{"formula": "In4P2NSb", "sg": "Pmm2, orthorhombic", "xc": "PET-OMAD-S (machine-learned potential)", "formation enthalpy [eV atom⁻¹]": -0.02}
{"formula": "Y2S3", "sg": "C2/c, monoclinic", "experiment": "Y2S3 (P21/m): formation enthalpy = -1180 kJ/mol (298 K)", "xc": "vdW-DF3-opt1", "formation enthalpy [eV atom⁻¹]": -2.27}
{"formula": "Ti2Al2CN", "sg": "Imm2", "xc": "r2SCAN+SOC", "formation enthalpy [eV atom⁻¹]": -0.65}
{"formula": "LuInSe2", "sg": "Cm, monoclinic", "xc": "BEEF-vdW", "formation enthalpy [eV atom⁻¹]": -1.27}
{"formula": "IrSnTe", "sg": "P21/c", "xc": "PBEsol", "formation enthalpy [eV atom⁻¹]": -0.36}
{"formula": "BaSrNi2Si2", "sg": "Imma, orthorhombic", "xc": "MACE-MPA-0 (machine-learned potential)", "remark": "doubtful: it relaxed to a cell whose proportions differ from the given one's by over 8%", "formation enthalpy [eV atom⁻¹]": -0.46}
{"formula": "Na4Ni3Pd3", "sg": "Cm, monoclinic", "xc": "PET-OMat-S (machine-learned potential)", "formation enthalpy [eV atom⁻¹]": 0.15}
{"formula": "Sc2PbSb", "sg": "R-3m, rhombohedral", "xc": "HSE06", "formation enthalpy [eV atom⁻¹]": -0.74}
{"formula": "MgMn3SeTe3", "sg": "C2, monoclinic", "xc": "optPBE-vdW", "formation enthalpy [eV atom⁻¹]": -0.39}
{"formula": "Fr2ZnF5", "sg": "P4/mmm, tetragonal", "xc": "PET-MAD-S 1.6 (machine-learned potential)", "formation enthalpy [eV atom⁻¹]": -2.65}
{"formula": "Al7P4SbAs2", "sg": "P1, triclinic", "xc": "AM05", "remark": "doubtful: it includes the strain energy of another functional's geometry", "formation enthalpy [eV atom⁻¹]": -0.41}
{"formula": "Sr2MgAg", "sg": "R3m, rhombohedral", "xc": "PET-OMat-S (machine-learned potential)", "formation enthalpy [eV atom⁻¹]": -0.14}
{"formula": "BaInAlGe2", "sg": "P3m1, trigonal", "xc": "r2SCAN+SOC", "formation enthalpy [eV atom⁻¹]": -0.43}
{"formula": "ZrNb2Mo", "sg": "P4/mmm, tetragonal", "xc": "PET-OMat-S (machine-learned potential)", "formation enthalpy [eV atom⁻¹]": 0.00}
{"formula": "Ba8Ge2AsP", "sg": "I4/mmm", "xc": "PBEsol+D3(BJ)", "remark": "doubtful: it includes the strain energy of another functional's geometry", "formation enthalpy [eV atom⁻¹]": -0.67}
{"formula": "CSi2", "sg": "I41/amd, tetragonal", "xc": "PET-MAD-S 1.6 (machine-learned potential)", "formation enthalpy [eV atom⁻¹]": 0.12}
{"formula": "ZrS", "sg": "Cmcm, orthorhombic", "xc": "HSE06", "formation enthalpy [eV atom⁻¹]": -1.74}
{"formula": "NbTi2C2N", "sg": "Amm2, orthorhombic", "xc": "RPA@r2SCAN", "remark": "doubtful: it includes the strain energy of another functional's geometry", "formation enthalpy [eV atom⁻¹]": -0.54}
{"formula": "MoSbF6", "sg": "R-3, rhombohedral", "xc": "PBEsol", "formation enthalpy [eV atom⁻¹]": -2.18}
{"formula": "RbAlPH", "sg": "P63mc", "xc": "optPBE-vdW", "formation enthalpy [eV atom⁻¹]": -0.59}
{"formula": "CuGa3P2Te2", "sg": "P-4m2", "xc": "MACE-MPA-0 (machine-learned potential)", "formation enthalpy [eV atom⁻¹]": -0.35}
{"formula": "Na3Ag3Sb2", "sg": "R-3m", "xc": "LDA", "formation enthalpy [eV atom⁻¹]": -0.24}
{"formula": "Al3AsSb2", "sg": "P63mc, hexagonal", "xc": "HSE06", "formation enthalpy [eV atom⁻¹]": -0.36}
{"formula": "BaPtAl2", "sg": "R3m, rhombohedral", "xc": "BEEF-vdW", "formation enthalpy [eV atom⁻¹]": -0.68}
{"formula": "RuCuZnSn", "sg": "F-43m", "xc": "HSE06", "formation enthalpy [eV atom⁻¹]": -0.02}
{"formula": "CaMg6Y", "sg": "P4/mmm, tetragonal", "xc": "PBEsol", "formation enthalpy [eV atom⁻¹]": -0.05}
{"formula": "ScNbCr4", "sg": "F-43m", "xc": "PBEsol", "formation enthalpy [eV atom⁻¹]": 0.00}
{"formula": "GaAl4Sb5", "sg": "Imm2, orthorhombic", "xc": "N12", "formation enthalpy [eV atom⁻¹]": -0.04}
{"formula": "CaRhAl4Si2", "sg": "P4/mmm, tetragonal", "xc": "r2SCAN", "formation enthalpy [eV atom⁻¹]": -0.57}
{"formula": "ZrPtNiCu", "sg": "Pmmm", "xc": "r2SCAN", "formation enthalpy [eV atom⁻¹]": -0.47}
{"formula": "InAl3As2Sb2", "sg": "R3m", "xc": "PBEsol", "formation enthalpy [eV atom⁻¹]": -0.20}
{"formula": "Mg2Pb4Se5Te", "sg": "P3m1", "xc": "PBEsol", "formation enthalpy [eV atom⁻¹]": -0.54}